Computed values

According to optPBE-vdW, CoRhSb4 (Pc) (remark: doubtful: it includes the strain energy of another functional's geometry) has a ΔE_mix vs. P21/c RhSb2 and P21/c CoSb2 of 9.008 meV/atom.